Simulation summary

shorted thin-film capacitor of wurtzite-structured Al0.67Sc0.33N(0001) with Ti-terminated TiN(111) as top and bottom electrodes, 8 cation planes thick, ordered alloy with zigzag chains of the rarer cation, rock-salt TiN strained to fit the film, single domain, with 1/3 O added for each outermost cation at its top interface, at the bottom electrode by r²SCAN+rVV10 (remark: this method missed its lab check; the electrode is strained by up to 5.6%; an interface reacted; sensitive to spin; carriers spilled into the film in r2SCAN+rVV10, so barriers and fields reflect a pinned band edge, not the interface; includes any change in the interface's bonding) => switching-induced shift of the electron injection barrier (P away from minus toward the electrode) -1.15 eV, effective screening length of the metal–ferroelectric interface -0.043 Å
monoclinic zirconia (P2_1/c, No. 14), pair made of an interstitial F atom and O-site N, charge -1, spin 1/2, on the O site with 3 Zr at a mean 2.09 Å, about C1 symmetry, nucleus: Zr with 6 O at 2.05 to 2.32 Å and 1 N at 2.18 Å, 2.18 Å from the atom with the most spin by DD-PBE0 on HSE06 geometries (remark: this charge is never the stable one) => e²qQ/h (⁹¹Zr) -33.4 MHz, ∫(ρ↑ − ρ↓) dV over the atom's Voronoi cell -0.009 electrons
hydroxylated monoclinic HfO2(-111) surface (2.3 terminal OH/nm², 2.3 bridging OH/nm²), C atom (bonded to 3 H and Al) of intact adsorbed AlMeCl2, coverage 0.76 per nm² by HSE06 ΔSCF on r²SCAN+rVV10 geometries (remark: its lab check passed, but had no case like this; a bond of the surface opens) => C 1s core-level binding energy (CLBE, from the surface's pre-adsorption vacuum level, aligned to one measured peak) 287.83 eV
the gas-phase silylation Al(CH3)2Cl + Si2Cl6 → Al(SiCl3)(CH3)Cl + SiCl3CH3 by transition-state theory with Eckart tunneling on PW6B95-D3(BJ)//ωB97X-D3(BJ) (remark: not checked against measurements) => decadic logarithm of the reaction rate constant in cm³ per molecule per second at 100 °C in the high-pressure limit -29.8, decadic logarithm of the reaction rate constant in cm³ per molecule per second at 200 °C in the high-pressure limit -26.9, decadic logarithm of the reaction rate constant in cm³ per molecule per second at 300 °C in the high-pressure limit -25.0, decadic logarithm of the reaction rate constant in cm³ per molecule per second at 400 °C in the high-pressure limit -23.6
monolayer MgCl2 on monolayer GaS in parallel alignment, on sliding from AbbA BcA to AbbA CaB registry, sites lettered from the bottom, anions in capitals, strained to a common lattice by DFT (LDA) (remark: not checked against measurements) => peak interlayer shear stress (out of AbbA BcA stacking) 225 MPa
regular Si-Si bond with added H and OH near the interface of Si4O5N2 on Si(001), 0.1 Å into the amorphous Si4O5N2 from interface 2 by DFT-r2SCAN (remark: one site in one model; its depth differs with its charge; this method missed its lab check) => Si–H interatomic distance, q = 0 1.452 Å, harmonic Si-H stretch frequency at charge 0 2445 cm⁻¹, anharmonic Si-H stretch wavenumber, charge state 0 2395 cm⁻¹, harmonic vibrational frequency of the Si-D stretch, charge 0 1759 cm⁻¹, anharmonic Si-D stretching frequency, charge state 0 1733 cm⁻¹
a-InGaO (In:Ga = 2:1), In atom (bonded to 5 O; 3.51 Å from the defect) at interstitial H (charge -1; as H on metal; nearest metals Ga at 1.5 Å, In at 2.5 Å, Ga at 2.6 Å, Ga at 3.1 Å and In at 3.4 Å) by DFT-r2SCAN (remark: such values missed their lab check, which had only other elements; a learned potential made the glass; usually not the lowest form at this charge; includes a lasting rearrangement of the glass) => ¹¹⁵In NMR quadrupolar coupling parameter C_Q 295 MHz, asymmetry η_Q of the quadrupole coupling tensor 0.67
decomposition of the NH adsorbate to H and N adatoms on aluminum-terminated Ni2Al3(10-11) by r²SCAN+rVV10//rev-vdW-DF2 (remark: not checked against measurements) => reaction energy with each species adsorbed separately -0.55 eV